Simulation summary

Q: What does TPSS give for MgZrZn (P4/nmm, tetragonal) (on the lattice of MgZrAg)?
A: The density of states N(E) averaged over approximately EF ± 0.2 eV is 0.695 states/eV per atom.